RPBE//rev-vdW-DF2 gives CH2CHCH2(a) → CH2CHCH(a) + H(a) on the Co(0001) facet (remark: not checked against measurements) a reaction energy (each species adsorbed separately) of 0.08 eV.
r2SCAN+rVV10 gives the reaction RuCpEt(CO)2 → Ru(C5H5)Et(CO)* + CO* (RuCpEt(CO)2 = dicarbonyl(cyclopentadienyl)(ethyl)ruthenium) at a full inhibitor layer of butanethiol (bound by BuSH → C4H9S* + ½ H2; 5.7 per nm²), less one molecule per cell, on pristine Ru(0001) (slab cell with a surface area of 1.57 nm²) (remark: not checked against measurements; the inhibitors move aside, over an unknown barrier) a reaction energy (from the separated reactants to the adsorbed products) of -0.68 eV.
r2SCAN+rVV10//rev-vdW-DF2 gives the reaction AlH(N(CH3)3)* → AlH* + N(CH3)3* on Rh(111) (remark: this method puts whole depositions too far uphill; the slab's lower magnetic state isn't used) a reaction energy (each species adsorbed separately) of 0.44 eV.
r2SCAN+rVV10 gives the reaction Si-N + H2 → Si-H + H-N of one molecule with one Si-N bond in amorphous Si3N4 (at one 1.74 Å bond picked as typical, with the attacked Si bonded to 4 N, and the leaving N to 3 Si at angles of 109° and 130° to the bond) (remark: this method missed its lab check on reaction energies; a learned potential made the glass; the attacked bond doesn't fully break) a reaction energy (from the free gas and the empty glass, negative if favourable) of 1.51 eV.
r2SCAN+rVV10//rev-vdW-DF2 predicts that the reaction Mo(CH2CHCH2)Cp(CO)* → Mo(CH2CHCH2)(Cp)* + CO* on Mo(110) (remark: this method puts whole depositions too far uphill) has a reaction energy (each species adsorbed separately) of 0.22 eV.
optB88-vdW//rev-vdW-DF2 predicts that the reaction Al(CH3CH(CH2)CH3)3F* → Al(CH3CH(CH2)CH3)2F* + CH3CH(CH2)CH3* on Al-terminated γ-TiAl(110) (remark: this method puts whole depositions too far uphill) has a reaction energy (each species adsorbed separately) of 0.00 eV.
optB88-vdW//rev-vdW-DF2 gives SiF(a) + H(a) → HF(a) + Si(a) on Ir(211) (remark: not checked against measurements) a reaction energy (each species adsorbed separately) of 2.06 eV.
r2SCAN on r2SCAN+rVV10 geometries gives the reaction Al-O + NH3 → Al-NH2 + H-O of one molecule with one Al-O bond in non-crystalline Zr2Al2O7 (single site chosen for a low-energy product: bond length 1.79 Å, Al under attack bound to 4 O, departing O bound to 2 Al and 1 Zr with angles of 112° and 135° to that bond) (remark: the same calculation in r2SCAN+rVV10 missed its lab check on reaction energies; a learned potential made the glass; other bonds change too; the search is unsure in glasses with a metal; the attacked bond doesn't fully break) a reaction energy (from the free gas and the empty glass, negative if favourable) of 0.44 eV.
RPBE//rev-vdW-DF2 gives surface decomposition of MoF3* to MoF2* + F* on the Si termination of tetragonal-phase MoSi2(112) (remark: this method puts whole depositions too far uphill; the surface itself rearranges) a reaction energy (each species adsorbed separately) of -0.39 eV.
rev-vdW-DF2 gives the reaction Ti(CH3CH(CH3)O)* → Ti* + CH3CH(CH3)O* on Si-terminated C54-TiSi2(111) (remark: this method puts whole depositions too far uphill) a reaction energy (each species adsorbed separately) of 0.94 eV.
HSE06-D3(BJ)//r2SCAN+rVV10 gives the reaction [C4H9O3P]H* + MoCl5 → [C4H9O3P]MoCl4* + HCl at a full inhibitor layer of butylphosphonic acid (bound by BuPO3H2 + OH* → PC4H10O3* + H2O; 1.4 per nm²), less one molecule per cell, on amorphous WO3 with an OH density of 4.1 nm⁻², as a model of native W oxide (slab cell with a surface area of 1.46 nm²) (remark: not checked against measurements; one patch of a glass that a learned potential made) a reaction energy (from the separated reactants to the separated products) of -0.41 eV.
optB88-vdW//r2SCAN+rVV10 predicts that the reaction SiMe3(NHSiMe3) → C6H18NSi2* + H* (by C-H scission; SiMe3(NHSiMe3) = hexamethyldisilazane) on pristine W(110) (slab cell with a surface area of 1.13 nm²) (remark: not checked against measurements) has a reaction energy (from the separated reactants to the adsorbed products) of -1.96 eV.